Calculated properties

According to r2SCAN+rVV10, the band of the symmetric C-H stretch of CH3 bonded to Pt (one mode per cell) at the reacting site after the step Pt(MeCp)Me3 → Pt(MeCp)Me2* + Me* on clean Mo(110) surface (in-plane cell area of 1.1 nm²) (remark: not checked against measurements; other bonds also changed, which the equation doesn't show; the product may have lower forms) has an infrared intensity per cell for polarization perpendicular to the surface of 28 km/mol.

At the rev-vdW-DF2 level, the band of the umbrella of CH3 bonded to C (2 modes per cell) at the reacting site after the step ZnEt* → Zn* + Et* (earlier: ZnEt2 dissociates at its bond to Et) on clean Ru(0001) surface (in-plane cell area of 1.0 nm²) (remark: not checked against measurements; the product may have lower forms) shows an infrared intensity per cell for polarization perpendicular to the surface of 0.6 km/mol.

At the rev-vdW-DF2 level, the band of the Hf-N stretch of N bonded to two C and Hf (mixed with the rock of CH3 bonded to C; skeletal bend at N bonded to two C and Hf; one mode per cell) at the reacting site after the step Si-H* + Hf(NEt2)4 → Si-Hf(NEt2)3* + HNEt2 on Si(100)-(2×1), with one H on each dimer atom (1.2 nm² cell) (remark: not checked against measurements; the product may have lower forms) shows an infrared intensity per cell for polarization perpendicular to the surface of 2.6 km/mol.

According to rev-vdW-DF2, the band of the N-H stretch of weakly hydrogen-bonded NH bonded to two Si (the higher in wavenumber of 2 such; one mode per cell) at the reacting site before the step N-HfCl3* + NH3 → N-HfCl2(NH2)* + HCl (earlier: HfCl4 binds at N-H and loses Cl as HCl) on (0001) surface of β-Si3N4 bearing 6.0 NH2 and 6.0 NH per square nanometer (in-plane cell area of 1.5 nm²) (remark: not checked against measurements) has an infrared intensity per cell for polarization perpendicular to the surface of 13 km/mol.

According to r2SCAN+rVV10, the band of the Si-O stretch of OH bonded to Si (3 modes per cell) at the reacting site after the step O-HfCl3* + N2H4 → O-HfCl2(NHNH2)* + HCl (earlier: HfCl4 binds at O-H and loses Cl as HCl) on α-cristobalite SiO2(101) with 4.9 single silanols per nm² (1.6 nm² cell) (remark: not checked against measurements; the product may have lower forms) has an infrared intensity per cell for polarization perpendicular to the surface of 98 km/mol.

At the GGA-PBEsol level, the band of the bend of CH bonded to two C (mixed with the C-C stretch of CH bonded to two C; antisymmetric deformation of CH3 bonded to C; the highest in wavenumber of 7 such; one mode per cell) at the reacting site after the step O-H* + Hf(MeCp)2Me(OMe) → O-Hf(MeCp)2(OMe)* + CH4 on surface-hydroxylated α-Al2O3(0001) with bridge-bonded OH at an areal density of 15.3 nm⁻² (in-plane cell area of 1.4 nm²) (remark: not checked against measurements; the product may have lower forms) shows an infrared intensity per cell for polarization perpendicular to the surface of 5.2 km/mol.

According to GGA-PBEsol, the band of the umbrella of SiH3 bonded to O (mixed with the antisymmetric deformation of SiH3 bonded to O; one mode per cell) at the reacting site after the step O-H* + SiH3(NiPr2) → O-SiH3* + HNiPr2 on amorphous InGaZnO4 with a surface OH density of 6.9 nm⁻² (in-plane cell area of 1.2 nm²) (remark: not checked against measurements; one small patch, and a learned potential made the glass; the product may have lower forms) has an infrared intensity per cell for polarization perpendicular to the surface of 21 km/mol.